At the r²SCAN+rVV10 level, the band of the O-H stretch of hydrogen-bonded OH bonded to Hf and Si (one mode per cell) at the reacting site after the step Ge-O-H* + HfCl4 → Ge-O-HfCl3* + HCl (earlier: GeCl4 binds at O-H and loses Cl as HCl, then H2O replaces the grafted group's Cl with OH, releasing HCl (three times)) on (101)-oriented alpha-cristobalite SiO2 with 4.9 Q3 Si-OH surface sites per nm² (1.6 nm² supercell) (remark: such values missed their lab check in r2SCAN+rVV10; the product may have lower forms) shows a harm. freq. of 3392 cm⁻¹ and a harmonic wavenumber ν̃ of the deuterated analogue (D instead of H) of 2472 cm⁻¹.